r²SCAN predicts that Sr at the Si position (Sr_Si) in alpha-Si3N4 (P31c) (on the 6c site with 4 N neighbours at a mean 1.74 Å) (remark: this charge state isn't settled) has a Bader charge of the Sr atom (defect charge +3) of 1.58 e, a Bader charge of the Sr atom (defect charge 0) of 1.52 e and a Bader charge of the Sr atom (defect charge -2) of 1.49 e.
r2SCAN+rVV10 predicts that a top Sr atom (originally bonded to 7 F) carrying 2 H (the surface has 2 F fewer) on (111) SrF2 surface (1.29 nm² cell) has a Bader charge of the Sr atom of 1.67 e, a total Bader charge of the ligands of -1.55 e, an outward displacement of the Sr atom of 0.00 Å, a length of the Sr atom's shortest bond to the surface of 2.47 Å and a number of the Sr atom's remaining bonds to the surface of 5.
r²SCAN predicts that Sr on Hf's site in monoclinic HfO2 (P21/c) has a Bader charge of the Sr atom (defect charge +2) of 1.63 e, a Bader charge of the Sr atom (defect charge 0) of 1.58 e and a Bader charge of the Sr atom (defect charge -2) of 1.57 e.